- otherwise H-terminated Si(111), band of the umbrella of SiH3 bonded to Si (2 modes per cell) at the reacting site after the step Si2H6(g) → SiH3* + SiH3* (at two neighbouring top atoms (bare Si and bare Si)), lateral cell size 1.2 nm²: rev-vdW-DF2 (remark: the product may have lower forms) harmonic wavenumber (intensity-weighted mean) 842 cm-1